Computed values

We ran r2SCAN on ZnW₂O₅ [#156] and found that its average volume per atom is 11.1 Å³ per atom.